DFT results

WGeSi (100) (space group No. 107), thickness t = 6.5 Å by GGA-PBEsol → average distance from each atom to its closest neighbor 2.574 Å, film thickness measured between the outermost atomic centers 5.120 Å, minimum interatomic distance 2.523 Å
Al4Mg3 (space group No. 12), Zn dopant on an Al site (Zn_Al) (next to 6 Al and 6 Mg), dopant: Zn, 5% by DFT-LDA (remark: doubtful: the cells may differ in a second way, such as a distortion that only some of them made, so their differences needn't come from the stated change) → a-axis lattice constant 10.33 Å, b-axis lattice constant 2.980 Å, c-axis length 8.352 Å, mean distance between the dopant and its 12 nearest neighbours 2.933 Å, relative change in mean atomic volume 1.310 %
rutile TiO2 (100), thickness t = 11.5 Å by r2SCAN+rVV10 → electron affinity (EA) 5.53 eV; vs experiment: TiO2 (rutile, P42/mnm): electron affinity = 4 eV (single crystal, derived from Au barrier height, assuming effective mass 9 m0, Au Schottky barrier)
CoNiGeSi (space group Pmm2), (110) surface, 8.9 Å film by GGA-PBEsol → average distance from each atom to its closest neighbor 2.314 Å, film thickness measured between the outermost atomic centers 7.096 Å, minimum interatomic distance 2.266 Å
Sn3S4Se2 (space group No. 12), 2D form, layer count 1 by PBE0@PBE → E_vac − E_VBM 7.03 eV
Ge3Si3N8 (space group No. 6), neutral Si-site vacancy (V_Si) (site 3 of 3), cell size N_atoms = 28 by GGA-PBEsol (remark: doubtful: the cell, or its vacuum, may be too small for this result) → avg. 1NN radial relaxation around the defect (+ outward, − inward) 0.443 Å, maximum displacement of a host atom from its unrelaxed position 0.866 Å
PtZrS2Se2, I dopant on a S site (I_S) (next to 1 Pt and 2 Zr) in a sheet, dopant: I, 12.5% by r2SCAN meta-GGA (remark: doubtful) → electron affinity (EA) 5.29 eV
Li2Cs2Br3Cl (space group No. 99) by GGA-PBE → enthalpy of formation -1.80 eV/atom
PdNiGeSi (space group Pmm2), (110) surface, 7.0 Å film by GGA-PBE → electronic density of states near the Fermi level (within about 0.2 eV) 0.368 states/eV per atom
Ti2CoNiSi2 (space group Pmn21) by PET-OMat-S (machine-learned potential) → incompressibility 169 GPa
VTiHf2O8 (space group No. 6) by GGA-PBE → largest atomic spin magnetic moment 0.940 Bohr magnetons
orthorhombic TaNaO3 (001) (space group No. 62), thickness t = 5.5 Å by GGA-PBEsol → E_vac − E_VBM 6.13 eV
CoTi (110) (space group No. 221), thickness t = 16.6 Å by GGA-PBEsol → calculated band gap Eg 0.00 eV; vs experiment: bulk CoTi (Pm-3m): band gap = 0 eV (a metal, no gap)
CSi2 (space group No. 156) by PET-OMat-S (machine-learned potential) → enthalpy of formation 0.13 eV/atom
Zn3SSeTe (010) (space group No. 8), thickness t = 8.2 Å by GGA-PBE → surface formation energy 0.26 J/m^2
AgPtGa8 (space group C222) by GGA-PBEsol → calculated band gap Eg 0.00 eV